DFT results

- BaPb3 [R-3m]: PBEsol formation energy per atom -0.43 eV atom⁻¹; vs measured: formation enthalpy -176 kJ/mol, or -0.456 eV/atom
- P4N6O [Pnnm], Sb on the P site (next to 4 N), 1/16 substitution: MACE-MPA-0 (machine-learned potential) substitutional energy 4.13 eV
- (110)-oriented TaMoO4 surface [I41md], thickness t = 4.9 Å: r²SCAN+D3(BJ)-ATM E_surf 1.71 J/m²
- Li2ScMnS4 [P2/m]: PBEsol electronic density of states near the Fermi level (within about 0.4 eV) 0.262 states/eV per atom, degree of spin polarisation around EF 61.59 %, max. atomic spin moment ms 3.613 μB
- Pb2Si4CGe5 [R3]: PET-OMat-S (machine-learned potential) formation energy per atom 0.31 eV atom⁻¹
- TiV2Cr [P4/mmm], neutral V-on-Cr antisite, 32-atom cell: PBEsol electronic density of states near the Fermi level (within about 0.4 eV) 1.420 states/eV per atom
- Sr2CaIr [Pnma], neutral vacancy on the Ir sublattice, 32-atom simulation cell: LDA electronic density of states near the Fermi level (within about 0.4 eV) 0.588 states/eV per atom
- MgBeSi2P4 [I-4], In on the Si site (site 1 of 2), 1/10 substitution: r2SCAN (remark: doubtful: the moment doesn't fit the electron count, so bands are partly filled on this k-mesh) total magnetic moment per cell 0.852 μB, max. atomic spin moment ms 0.056 μB
- VBiO3 [Pnma]: MS-B86bl computed electronic band gap 0.22 eV
- (11-20)-oriented BaSbAs surface [P3m1], thickness t = 9.6 Å: LDA electronic density of states near the Fermi level (within about 0.2 eV) 0.550 states/eV per atom
- Pb3Ti2SnO9 [Pmm2], neutral vacancy on the Ti sublattice, 30 atoms per supercell, pure elements as reference: HSE06 (remark: doubtful: it includes the strain energy of another functional's geometry) formation energy E_f 14.50 eV
- MgFeAlO4 [Imma]: TPSS max. atomic spin moment ms 3.953 μB
- SrLa2RuO6 [R-3], neutral vacancy on the O sublattice, 30 atoms per supercell, pure elements as reference: PBEsol formation energy E_f 4.48 eV
- TaNbC [P3m1]: r2SCAN a-axis length 3.123 Å, lattice parameter c 4.964 Å
- MgGaVS3Se [Cm]: PBEsol+DMFT maximum PM-phase persistent d-shell moment 2.028 μB, largest unscreened (instantaneous) d-shell local moment 2.328 μB
- Sc3Zr, (0001) film, about 8 Å thick, with Lu for the outermost Sc: PBEsol WF 3.81 eV